GGA-PBEsol gives a neutral C vacancy (next to 3 Si and 1 Sn) in SnSiC2 [P3m1] (36-atom cell) (remark: doubtful) a net magnetic moment of the simulation cell (spin only) of 0.202 μB and a largest single-site spin moment (m_max) of 0.013 μB.
PBE+D3(BJ) predicts that a sheet of ReVS3Te [Pmn21] (1 layer) has a theoretical lowest direct bandgap of 1.040 eV.
GGA-PBE gives ScInGaN3 [P3m1] (remark: doubtful: it includes the strain energy of another functional's geometry) a formation energy per atom of -0.52 eV/atom.
rev-vdW-DF2 gives a sheet of CdSiSeTe2 [R3m] (1 layer) a formation energy per atom of -0.03 eV/atom.
GGA-PBEsol predicts that the (110) surface of rock-salt ZrN [Fm-3m] (16.3 Å film) has a vacuum work function of 2.91 eV. Experiment gives ZrN (Fm-3m) a work function of 3.9 eV.
GGA-PBEsol predicts that YLuGe2O7 [C2] has an average volume per atom of 13.7 Å³/atom.
GFN1-xTB (tight binding) predicts that ordered In0.5Ga0.5N [Cm] has an average volume per atom of 14.9 Å³/atom.
GGA-PBEsol gives the (11-20) facet of ordered In0.5Al0.5N [R3m] (6.6 Å film) an average nearest-neighbor distance ⟨dNN⟩ of 1.900 angstrom, a z_max − z_min of the slab's atomic positions of 5.345 angstrom and a minimum nearest-neighbour distance of 1.809 angstrom.
GGA-PBE predicts that Li5PCl2 [P2/m] has an a of 7.137 angstrom, a unit cell dimension b of 4.128 angstrom and a c-axis lattice parameter of 10.02 angstrom.
PBE+SOC predicts that TiIn [Imma] has a density of states within about 0.4 eV of the Fermi energy of 0.841 states/eV per atom.
GGA-PBEsol predicts that the (311) surface of Cu [Fm-3m] (14.0 Å film) has a density of states within about 0.2 eV of the Fermi energy of 0.324 states/eV per atom.
GGA-PBE gives Ti3Hf2C2N3 [Cm] a density of states within about 0.4 eV of the Fermi energy of 0.303 states/eV per atom.
GGA-PBE gives a Bi-on-Ge substitution (site 2 of 2) in ordered Hf0.5Zr0.5GeO4 [I-4] (1 in 4) a net magnetic moment of the simulation cell (spin only) of 0.957 μB and a largest single-site spin moment (m_max) of 0.145 μB.
GGA-PBE predicts that a neutral vacancy on the Se sublattice (site 2 of 2) in Pt3TeS3Se2 [Cm] (27-atom cell, from the pure elements) (remark: doubtful: it includes the strain energy of another functional's geometry) has a formation energy E_f of 1.33 eV.
vdW-DF predicts that the (100) facet of Ag2CuSn [Pmn21] (4.6 Å film) (remark: doubtful: it includes the strain energy of another functional's geometry) has a surface energy of 0.55 J/m2.
GGA-PBEsol predicts that the (100) surface of In2GaAs3 [I-4m2] (8.4 Å film) has an ionization potential of 4.87 eV.